First-principles data

Calculations on HfZr2S6 (space group P-31m) with HSE06+D3(BJ) yield a lowest Γ-point phonon frequency excluding acoustic modes (imaginary reported as negative) of 63.42 1/cm.

Calculations on Hg3PtSn8 (space group Pm-3m) with DFT (LDA) yield an E_form of -0.04 eV atom⁻¹.

With DFT-PBEsol, we obtain for ordered Hg0.5Zn0.5BeSSe (space group Cmm2) a calculated band gap E_g of 1.31 eV.

Calculations on PdCuIn2 (space group P4/mmm) with DFT-PBEsol yield a bulk modulus B of 115 GPa.